Simulation summary

Compound  Symmetry  System  Method  Remark  Result
Si7C  Pm  +3% biaxial strain in the (100) plane  DFT (PBEsol)  -  density of states N(E) averaged over approximately E_F ± 0.2 eV 0.093 states/eV per atom; energy relative to the unstrained structure 22.39 meV/atom; ⟨σ_∥⟩ (tension positive) 6.627 GPa
lithium gallium telluride Li₃GaTe₄  I4̄2m, tetragonal  -  vdW-DF-cx  -  density of states N(E) averaged over approximately E_F ± 0.2 eV 0.478 states/eV per atom
FeZn₂Al₆ intermetallic  P6̄2m, hexagonal  -  SCAN  -  density of states N(E) averaged over approximately E_F ± 0.2 eV 0.399 states/eV per atom
gold tin antimonide Au₂SnSb  P4/mmm, tetragonal  -  rMS-RPBEl  -  density of states N(E) averaged over approximately E_F ± 0.2 eV 0.433 states/eV per atom; Fermi velocity averaged over the Fermi surface 11.74 10⁵ m/s
zirconium ruthenium nitride ZrRu₃N₄  Cmmm, orthorhombic  -  DFT (PBEsol)  -  density of states N(E) averaged over approximately E_F ± 0.2 eV 0.917 states/eV per atom
γ′-TiCo₃  -  -1.5% uniaxial deformation along [111]  TASK  doubtful  density of states N(E) averaged over approximately E_F ± 0.2 eV 0.773 states/eV per atom; Fermi velocity averaged over the Fermi surface 2.999 10⁵ m/s; spin polarization near the Fermi level -91.12 %; largest single-site spin moment (m_max) 1.259 μ_B
LaFe intermetallic  Cmcm, orthorhombic  keeping the LaPd lattice  HSE06 hybrid DFT  -  density of states N(E) averaged over approximately E_F ± 0.2 eV 0.779 states/eV per atom; spin polarization near the Fermi level -6.32 %; largest single-site spin moment (m_max) 3.112 μ_B
PtAgRu₆ intermetallic  P4/mmm, tetragonal  -  HSE06 hybrid DFT  -  density of states N(E) averaged over approximately E_F ± 0.2 eV 0.920 states/eV per atom